{"formula": "BiSb3S4Br4", "sg": "P1", "xc": "r²SCAN+D3(BJ)", "highest zone-centre vibration of the computed cell [cm⁻¹]": 324.8, "energy of mixing from SbSBr and BiSBr in the C2/m structure [meV/atom]": -2.796}
{"formula": "Cu2Al2SeS3", "sg": "C2", "xc": "hybrid DFT (HSE06)", "highest zone-centre vibration of the computed cell [cm⁻¹]": 438.4, "energy of mixing from CuAlSe2 and CuAlS2 in the I-42d structure [meV/atom]": 5.590}
{"formula": "Mg3ZnS2Se2", "sg": "C2", "xc": "DFT (PBEsol)", "highest zone-centre vibration of the computed cell [cm⁻¹]": 339.6, "energy of mixing from Mg2SSe and Zn2SSe in the I-42d structure [meV/atom]": 9.241}
{"formula": "LaAgHgGa2", "sg": "F222", "xc": "MACE-MPA-0 (machine-learned potential)", "highest zone-centre vibration of the computed cell [cm⁻¹]": 212.4}
{"formula": "La2ScInN", "sg": "P4/mmm", "xc": "PET-OMat-S (machine-learned potential)", "highest zone-centre vibration of the computed cell [cm⁻¹]": 328.3}
{"formula": "GaBNAs", "sg": "P3m1", "xc": "DFT (PBEsol)", "highest zone-centre vibration of the computed cell [cm⁻¹]": 873.6}
{"formula": "CsRbNaIrCl6", "sg": "F-43m", "xc": "vdW-DF3-opt2", "remark": "doubtful", "highest zone-centre vibration of the computed cell [cm⁻¹]": 335.4}
{"formula": "AlInGa2P3As", "sg": "Cm", "xc": "DFT (PBEsol)", "highest zone-centre vibration of the computed cell [cm⁻¹]": 435.4, "energy of mixing from In2Ga2P3As and Al2Ga2P3As in the Fmm2 structure [meV/atom]": -1.701}
{"formula": "CoPt2Ni", "sg": "C2/m", "xc": "EAM (force field)", "highest zone-centre vibration of the computed cell [cm⁻¹]": 253.2}
{"formula": "TaPd3Si2", "sg": "P4/mmm", "xc": "PET-MAD-S 1.6 (machine-learned potential)", "highest zone-centre vibration of the computed cell [cm⁻¹]": 287.7}
{"formula": "Sr3La4O9", "sg": "R3", "xc": "DFT (PBEsol)", "highest zone-centre vibration of the computed cell [cm⁻¹]": 593.6}
{"formula": "antifluorite sodium oxide", "xc": "DFT (PBEsol)", "highest zone-centre vibration of the computed cell [cm⁻¹]": 350.9}
{"formula": "Cu2CoCrO4", "sg": "C2/m", "case": "+2.4% biaxial strain in the (001) plane", "xc": "DFT (r2SCAN)", "remark": "doubtful: the run may have ended in a false, metastable or unconverged electronic or spin state", "highest zone-centre vibration of the computed cell [cm⁻¹]": 723.6, "largest spin moment on one atom [μB]": 2.555, "energy relative to the unstrained cell [meV/atom]": 86.10, "mean in-plane stress, positive in tension [GPa]": -0.352}
{"formula": "ZnCdHg2SeTe3", "sg": "Pmm2", "xc": "rev-vdW-DF2", "highest zone-centre vibration of the computed cell [cm⁻¹]": 176.8}
{"formula": "Pt2SeS", "sg": "Fmmm", "xc": "DFT (PBEsol)", "highest zone-centre vibration of the computed cell [cm⁻¹]": 400.1, "energy of mixing from PtS and PtSe in the P42/mmc structure [meV/atom]": 23.77}
{"formula": "Ba2CaSeO6", "sg": "Fm-3m", "xc": "DFT (PBEsol)", "highest zone-centre vibration of the computed cell [cm⁻¹]": 705.0, "energy of mixing from Ba3SeO6 and Ca3SeO6 in the R-3 structure [meV/atom]": -102.8}
{"formula": "Sr3Ga2As4", "sg": "C2/c", "xc": "hybrid DFT (HSE06)", "highest zone-centre vibration of the computed cell [cm⁻¹]": 241.3}
{"formula": "tin selenide (SnSe)", "sg": "P21/m", "xc": "rVV10", "highest zone-centre vibration of the computed cell [cm⁻¹]": 150.6}
{"formula": "SnSiGe2", "sg": "Pmn21", "xc": "DFT (PBEsol)", "highest zone-centre vibration of the computed cell [cm⁻¹]": 377.8, "energy of mixing from SnGe and SiGe in the Pmna structure [meV/atom]": 36.67}
{"formula": "Cs2Sb2STe2Se", "sg": "P1", "xc": "PET-MAD-S 1.6 (machine-learned potential)", "highest zone-centre vibration of the computed cell [cm⁻¹]": 316.7}
{"formula": "Zn2Ge", "sg": "Fm-3m", "xc": "PET-OMAD-S (machine-learned potential)", "highest zone-centre vibration of the computed cell [cm⁻¹]": 199.0}
{"formula": "SrFeRhP2", "sg": "I-4m2", "xc": "SevenNet-0 (machine-learned potential)", "highest zone-centre vibration of the computed cell [cm⁻¹]": 362.0}
{"formula": "Rb2CrF5", "sg": "P4/mmm", "case": "+4.5% biaxial strain in the (001) plane", "xc": "HSE03", "highest zone-centre vibration of the computed cell [cm⁻¹]": 617.3, "largest spin moment on one atom [μB]": 2.570, "energy relative to the unstrained cell [meV/atom]": 9.894, "mean in-plane stress, positive in tension [GPa]": 1.686}
{"formula": "AlInNb2O8", "sg": "P2", "xc": "r²SCAN+D3(BJ)-ATM", "highest zone-centre vibration of the computed cell [cm⁻¹]": 827.1}
{"formula": "Ca2ThTe3S", "sg": "Amm2", "xc": "DFT (r2SCAN)", "highest zone-centre vibration of the computed cell [cm⁻¹]": 229.0, "energy of mixing from Ca2ThTe4 and Ca2ThS4 in the Cmmm structure [meV/atom]": 5.204}
{"formula": "MgAs4", "sg": "P21/c", "xc": "PBEsol+D3", "highest zone-centre vibration of the computed cell [cm⁻¹]": 314.9}
{"formula": "Ba2Bi2O2Te3", "sg": "C2/m", "xc": "HSE12s", "highest zone-centre vibration of the computed cell [cm⁻¹]": 534.7}
{"formula": "HfAuGa", "sg": "F-43m", "xc": "DFT (PBEsol)", "highest zone-centre vibration of the computed cell [cm⁻¹]": 192.4}
{"formula": "K5ClI4", "sg": "Immm", "xc": "hybrid DFT (HSE06)", "highest zone-centre vibration of the computed cell [cm⁻¹]": 140.0}
{"formula": "LiFeCl4", "sg": "Cmmm", "xc": "DFT (r2SCAN)", "remark": "doubtful: it relaxed to a cell whose proportions differ from the given one's by over 8%", "highest zone-centre vibration of the computed cell [cm⁻¹]": 352.8, "largest spin moment on one atom [μB]": 4.023}
{"formula": "TaGaCo2", "sg": "I4/mmm", "xc": "MACE-MPA-0 (machine-learned potential)", "highest zone-centre vibration of the computed cell [cm⁻¹]": 244.2}
{"formula": "Mg3NiO4", "sg": "Pm-3m", "case": "+1.5% uniaxial strain along [110]", "xc": "DFT (r2SCAN)", "highest zone-centre vibration of the computed cell [cm⁻¹]": 567.5, "largest spin moment on one atom [μB]": 1.575, "energy relative to the unstrained cell [meV/atom]": 1.988, "uniaxial stress, positive in tension [GPa]": 4.578}